TiSi₂O₆ [C2] by hybrid DFT (HSE06) => calculated energy band gap 5.91 eV